When Sn9Si7 (space group P3m1) (-1.5% biaxial strain in the (0001) plane) is calculated with MS2, the density of states within about 0.4 eV of the Fermi energy is 0.173 states/eV per atom.

We ran optB88-vdW on Ca3La6BC2Ga3 (space group C2/m) (on the lattice of Ca3La6BC2Sn3) and found that its density of states within about 0.4 eV of the Fermi energy is 0.997 states/eV per atom.